First-principles data

formula & space group & system & theory & remark & lowest optical phonon frequency at Γ (imaginary shown as negative) [cm^-1] \\
\hline
SnSc$_3$ & P6$_3$/mmc, #194 & - & CHGNet 0.3.0 (machine-learned potential) & - & 60.88 \\
InZrSeS & R3m, #160 & - & MACE-MPA-0 (machine-learned potential) & - & 14.30 \\
NiFe$_2$Mo & P4/mmm, #123 & under 2.5 GPa & DFT (PBEsol) & - & 166.5 \\
GaLa$_2$Te & Cmcm, #63 & - & HSE06 hybrid DFT & - & 41.55 \\
InZnPt$_2$Sr & I$\bar{4}$m2, #119 & - & PET-OMAD-S (machine-learned potential) & - & 73.03 \\
TiWSi$_3$C$_5$ & P3m1, #156 & - & HSE06 hybrid DFT & doubtful: the cell's symmetry or starting geometry may have kept it from a lower structure & -166.3 \\
orthorhombic PdSi & - & -2% (001) biaxial strain & HSE06 hybrid DFT & - & 98.45 \\
InCd$_2$PN$_4$ & Pmn2$_1$, #31 & - & MACE-MPA-0 (machine-learned potential) & - & 67.58 \\